With DFT-PBEsol, we obtain for C15 HfNi₂ (remark: without LO-TO splitting) a maximum zone-center phonon frequency (no LO-TO splitting) of 371 cm^-1.
With MACE-MPA-0 (machine-learned potential), we obtain for InGaAl₂S₆ [No. 146] (remark: without LO-TO splitting) a maximum zone-center phonon frequency (no LO-TO splitting) of 349 cm^-1.
Calculations on HfAu₂ [No. 139] with PET-OMat-S (machine-learned potential) (remark: without LO-TO splitting) yield a maximum zone-center phonon frequency (no LO-TO splitting) of 140 cm^-1.
Calculations on LiAgAuSn [No. 216] with DFT-PBEsol (remark: without LO-TO splitting) yield a maximum zone-center phonon frequency (no LO-TO splitting) of 290 cm^-1.
With PET-OMat-S (machine-learned potential), we obtain for AlB2-type yttrium diboride ((0001)-plane biaxial strain: +2.4%) (remark: without LO-TO splitting) a maximum zone-center phonon frequency (no LO-TO splitting) of 558 cm^-1.
With SevenNet-0 (machine-learned potential), we obtain for NbSiC₂ [No. 156] (remark: without LO-TO splitting) a maximum zone-center phonon frequency (no LO-TO splitting) of 797 cm^-1.
Calculations on ScYAl₂O₆ [No. 44] with DFT-PBEsol (remark: without LO-TO splitting) yield a maximum zone-center phonon frequency (no LO-TO splitting) of 756 cm^-1.
With MACE-MPA-0+D3(BJ) (machine-learned potential), we obtain for InGaS2 [R3m] (-2% biaxial strain in the (0001) plane) (remark: without LO-TO splitting) a maximum zone-center phonon frequency (no LO-TO splitting) of 336 cm^-1.